gaseous GeCl4(NHMe2)⁻, doublet, anion of: tetrachloro(dimethylamine)germanium; ωB97X-D3(BJ); min. Ge-Cl distance (centre to ligand): 2.224 Å; largest Ge–Cl separation between centre and ligand: 2.430 Å; Ge–N distance: 2.433 Å; minimum Cl-Ge-Cl angle: 97 deg; largest angle subtended at Ge by two Cl atoms: 156 deg; minimum bond angle θ(Cl–Ge–N): 79 deg
gaseous GeCl4(PMe3)⁻, doublet, anion of: tetrachloro(trimethylphosphine)germanium; ωB97X-D3(BJ); min. Ge-Cl distance (centre to ligand): 2.243 Å; largest Ge–Cl separation between centre and ligand: 2.420 Å; Ge–P distance: 2.591 Å; minimum Cl-Ge-Cl angle: 96 deg; largest angle subtended at Ge by two Cl atoms: 153 deg; minimum bond angle θ(Cl–Ge–P): 82 deg
gaseous GeCl3(NMe2); PBE0-D3(BJ); shortest centre–ligand Ge–Cl bond length: 2.123 Å; longest Ge-Cl bond length, centre to ligand: 2.145 Å; r(Ge-N) between the central atom and the ligand: 1.799 Å; IAO net atomic charge on the central germanium atom: 1.11 e; q_Bader(Ge), central atom: 2.03 e
gaseous GeCl3(NHtBu); PBE0-D3(BJ); shortest centre–ligand Ge–Cl bond length: 2.128 Å; longest Ge-Cl bond length, centre to ligand: 2.143 Å; r(Ge-N) between the central atom and the ligand: 1.790 Å; IAO net atomic charge on the central germanium atom: 1.11 e; q_Bader(Ge), central atom: 2.04 e
gaseous GeCl3(OiPr); PBE0-D3(BJ); shortest centre–ligand Ge–Cl bond length: 2.107 Å; longest Ge-Cl bond length, centre to ligand: 2.126 Å; r(Ge-O) between the central atom and the ligand: 1.731 Å; IAO net atomic charge on the central germanium atom: 1.20 e; q_Bader(Ge), central atom: 2.13 e
gaseous GeCl3(OCH2CF3)⁺, doublet, cation of: trichloro(2,2,2-trifluoroethoxy)germane; ωB97X-D3(BJ); min. Ge-Cl distance (centre to ligand): 2.072 Å; largest Ge–Cl separation between centre and ligand: 2.085 Å; Ge–O distance: 1.904 Å; minimum Cl-Ge-Cl angle: 115 deg; largest angle subtended at Ge by two Cl atoms: 116 deg; minimum bond angle θ(Cl–Ge–O): 102 deg
gaseous GeCl3(NHtBu)⁻, doublet, anion of: (tert-butylamino)trichlorogermane; ωB97X-D3(BJ); min. Ge-Cl distance (centre to ligand): 2.248 Å; largest Ge–Cl separation between centre and ligand: 2.392 Å; Ge–N distance: 1.834 Å; minimum Cl-Ge-Cl angle: 99 deg; largest angle subtended at Ge by two Cl atoms: 150 deg; minimum bond angle θ(Cl–Ge–N): 91 deg
gaseous GeCl2(NHMe2)⁻, doublet, in loosely held pieces, anion of: dichloro(dimethylamine)germanium; ωB97X-D3(BJ); shortest d(Ge–Cl): 2.308 Å; Ge–N distance: 2.069 Å
gaseous GeCl3(hfac), hfac: hexafluoroacetylacetonato; PBE0-D3(BJ); shortest centre–ligand Ge–Cl bond length: 2.098 Å; longest Ge-Cl bond length, centre to ligand: 2.120 Å; shortest centre–ligand Ge–O bond length: 1.794 Å; longest Ge-O bond length, centre to ligand: 2.699 Å; IAO net atomic charge on the central germanium atom: 1.20 e; q_Bader(Ge), central atom: 2.14 e
gaseous GeCl3(acac), acac: acetylacetonato; PBE0-D3(BJ); shortest centre–ligand Ge–Cl bond length: 2.139 Å; longest Ge-Cl bond length, centre to ligand: 2.186 Å; shortest centre–ligand Ge–O bond length: 1.850 Å; longest Ge-O bond length, centre to ligand: 2.009 Å; IAO net atomic charge on the central germanium atom: 1.21 e; q_Bader(Ge), central atom: 2.19 e
gaseous GeCl4(NMe3)⁺, doublet, in loosely held pieces, cation of: tetrachloro(trimethylamine)germanium; ωB97X-D3(BJ); shortest d(Ge–Cl): 2.081 Å; Ge–N distance: 4.074 Å
gaseous GeCl4(NCMe), NCMe: acetonitrile; PBE0-D3(BJ); shortest centre–ligand Ge–Cl bond length: 2.101 Å; longest Ge-Cl bond length, centre to ligand: 2.116 Å; r(Ge-N) between the central atom and the ligand: 3.869 Å; IAO net atomic charge on the central germanium atom: 1.03 e; q_Bader(Ge), central atom: 1.99 e